When a 6-layer stack of MoSe2 in AbA BcB CaC AbA BcB CaC stacking (sites lettered from the bottom, anions in capitals) is calculated with r2SCAN+rVV10 (remark: not checked against measurements), the fraction of the VBM probability density in layer 6 from the bottom is 17 %, the CBM energy at 0.56 of the distance from Γ to K, referenced to the top-surface vacuum level is -4.299 eV, the fraction of the CBM state localized on layer 1 from the bottom is 24 %, the fraction of the CBM state localized on layer 2 from the bottom is 39 %, the fraction of the CBM state localized on layer 3 from the bottom is 25 % and the fraction of the CBM state localized on layer 4 from the bottom is 9 %. We ran HSE06 on r2SCAN+rVV10 geometries on a 6-layer stack of H-MoTe2 in AbA BcB CaC AbA BcB CaC stacking (sites lettered from the bottom, anions in capitals) (remark: not checked against measurements) and found that its fraction of the VBM probability density in layer 6 from the bottom is 99 %, its CBM energy at 0.60 of the distance from Γ to K, referenced to the top-surface vacuum level is -3.983 eV, its fraction of the CBM state localized on layer 1 from the bottom is 27 %, its fraction of the CBM state localized on layer 2 from the bottom is 40 %, its fraction of the CBM state localized on layer 3 from the bottom is 23 % and its fraction of the CBM state localized on layer 4 from the bottom is 8 %. When a 7-layer-thick WSe$_{2}$ film stacked AbA-BcB-CaC-AbA-BcB-CaC-AbA (sites lettered from the bottom, anions in capitals) is calculated with HSE06 on r2SCAN+rVV10 geometries (remark: not checked against measurements), the fraction of the VBM probability density in layer 6 from the bottom is 41 %, the fraction of the VBM probability density in layer 7 from the bottom is 14 %, the CBM energy at 0.56 of the distance from Γ to K, referenced to the top-surface vacuum level is -3.797 eV, the fraction of the CBM state localized on layer 1 from the bottom is 21 %, the fraction of the CBM state localized on layer 2 from the bottom is 36 % and the fraction of the CBM state localized on layer 3 from the bottom is 26 %.